Calculated properties

La4Ag2As4SO (Cm); GGA-PBEsol (remark: doubtful: the cell and its end members may not have kept one structure); energy of mixing from La2AgAs2O and La2AgAs2S in the C2/m structure: 47.78 meV/atom